First-principles data

crystal; symmetry; case; method; remark; result
MgO; Fm-3m; vanadium (V, which isn't a vacancy) on Mg's site, charge +3; r2SCAN meta-GGA; "such values missed their lab check, which had only other elements; the frozen core may make Mg's shifts 10 to 20% too large"; initial-state Mg 2p binding-energy shift from the perfect crystal (mean over 9 atoms 3.0 Å from the defect's centre) 1.25 eV
β-Si3N4(0001) with surface densities of 6.0 nm⁻² for NH2 and 6.0 nm⁻² for NH; -; "band of the antisymmetric N-H stretch of NH2 bonded to Hf (the lower in wavenumber of 2 such; one mode per cell) at the reacting site after the step N-H* + N-Hf(NH2)3* → (N)2Hf(NH2)2* + NH3 (earlier: HfCl4 binds at N-H and loses Cl as HCl, then NH3 replaces the grafted group's Cl with NH2, releasing HCl (three times)), A_cell = 1.5 nm²"; DFT (PBEsol); "such values missed their lab check in r2SCAN+rVV10; the product may have lower forms"; harmonic wavenumber 3467 cm-1
2H-stacked MoS2 (P63/mmc) in which oxygen substitutes for 2.08% of the sulfur atoms (impurity density 7.7×10²⁰ cm⁻³); -; ordered uncharged dopants in a bulk layered crystal, r2SCAN+rVV10-optimized lattice of the undoped material, spin-orbit effects ignored; r2SCAN on r2SCAN+rVV10 geometries; "the same calculation in HSE06 missed its lab check; other states lie between the host-like edges"; calculated change in the band gap on doping (between the host-like band edges) 0.013 eV
WC (tungsten monocarbide); P-6m2; K diffusing by the vacancy mechanism, substituting for W, as a complex with a vacant W site; PBEsol on r2SCAN geometries; "the same calculation in r2SCAN missed its lab check; may not be converged with the cell's size"; activation energy of diffusion at a fixed vacancy concentration 2.03 eV
Ge (germanium); Fd-3m; ordered alloy formed by replacing 1 out of every 16 Ge atoms with Ti, neutral Ge15Ti supercell, space group F-43m, (111)[11-2] shear, all other stress components relaxed; DFT (PBEsol); the structure may change to another form before the highest stress; "true shear stress (at 31.5% shear strain) 3.34 GPa; true shear stress (at 35% shear strain) 0.98 GPa"
amorphous In-Zn-O with In:Zn = 5:1; -; "O atom (of a hydroxyl; neighbours In at 2.24 Å (which has 6 O), In at 2.30 Å (6 O), In at 2.32 Å (5 O); H at 0.973 Å; 0.97 Å from the defect) at interstitial H (charge -1; as a hydroxyl; nearest metals In at 2.6 Å, In at 3.0 Å, In at 3.0 Å, In at 3.3 Å and In at 3.3 Å)"; LAK on r2SCAN geometries; "such values missed their lab check; a learned potential made the glass; the structure isn't a minimum in HSE06; it may ionize in a larger cell; metals trap two of the electrons, and in HSE06 such forms are almost never as stable as charge +1; includes a lasting rearrangement of the glass"; "quadrupole coupling C_Q of ¹⁷O -7.04 MHz; field-gradient asymmetry η 0.23"
a shorted capacitor of wurtzite Al0.67Sc0.33N (0001) on W(110) and under Al(111); -; 8 cation planes thick, ordered alloy with zigzag chains of the rarer cation, bcc W and fcc Al strained to fit the film, abrupt single-domain model, polarized toward the top interface; LDA on r2SCAN+rVV10 geometries; the same calculation in HSE06 missed its lab check; "electron barrier (interface that the polarization points away from) 0.65 eV; electron barrier (interface that the polarization points toward) 0.78 eV; hole barrier (interface that the polarization points away from) 2.11 eV; hole barrier (interface that the polarization points toward) 1.97 eV"
a-Ta2O5 (4.7 OH/nm²); -; "Si atom (in C3H9Si; bonded to 3 C, and to O of the surface) of reacted SiMe3Cl (split into C3H9Si (on O) and Cl (with no bond to the surface)), surface coverage 0.79 nm⁻²"; r2SCAN+rVV10; "one small patch, and a learned potential made the glass; the surface is metastable, as it has a lower form; other products may be lower"; "shortest bond length Si-C 1.85 Å; longest bond length Si-C 1.86 Å; bond length Si-O (to the surface) 1.70 Å; height above the adsorbate-free surface's top heavy atom -0.6 Å"
NH3* → NH2* + H* on Cp-precovered Ru(10-15) (1.8 Cp/nm²); -; lateral cell area: 1.69 nm²; harmonic transition-state theory on RPBE//rev-vdW-DF2; any barrier to entering the layer is left out; log10 of the reaction probability per collision from the gas (300 °C, if the layer doesn't block it) -7.1
wurtzite ZnO; P63mc; Li on Zn's site next to interstitial Li, charge 0, Cs symmetry, local vibrational mode: the 5th highest of 8, shared by the defect's Li and Li, in a phonon gap; r2SCAN meta-GGA; "its lab check passed, but had no case like this; the structure may be metastable in r2SCAN"; "harmonic wavenumber 352 cm-1; harmonic wavenumber (⁶Li in place of ⁷Li at both of the defect's Li) 362 cm-1"
a-SiO2 bearing 4.1 Si–CH3 groups per nm²; -; one impact of a neutral 25 eV Xe atom, along the surface normal, aiming point 0.1 Å from the uppermost Si atom, trajectory missing H 1.7 Å above the top by 1.28 Å and C 0.8 Å above the top by 1.40 Å, 0 K slab, depth d > 0 below the host's highest atom, d < 0 above it; r2SCAN molecular dynamics; "the total energy wasn't well conserved; one trajectory, not a mean; a learned potential made the glass"; "kinetic energy of the slab (at 479.1 fs) 5.89 eV; kinetic energy of the slab (at 519.6 fs) 5.28 eV"
amorphous In-Ga-O with In:Ga = 2:1; -; "In atom (bonded to 6 O; to 7 O without the defect; 3.15 Å from the defect) at interstitial H (charge -1; as a hydroxyl; nearest metals Ga at 2.4 Å, In at 2.6 Å, Ga at 2.8 Å, In at 3.0 Å and In at 3.1 Å)"; r2SCAN meta-GGA; "such values missed their lab check, which had only other elements; a learned potential made the glass; metals trap two of the electrons, and in HSE06 such forms are almost never as stable as charge +1"; "quadrupole coupling C_Q of ¹¹⁵In 312 MHz; field-gradient asymmetry η 0.34"